r2SCAN predicts that AlN (P63mc) with Sc on 2.78% of the Al sites (1.3×10²¹ cm⁻³) (periodic array of neutral dopants, at the undoped r2SCAN lattice, no spin-orbit coupling) (remark: not checked against measurements) has a centroid of the Sc d resonance in the conduction band with respect to the VBM of 5.53 eV, a lower edge of the Sc d level in the conduction band relative to the VBM of 5.19 eV, a Sc d-level top in the CB (relative to VBM) of 6.20 eV, a fractional occupation of the Sc d level in the conduction band of 0.0 % and a proportion of the scandium d level in the conduction band residing on scandium of 67 %.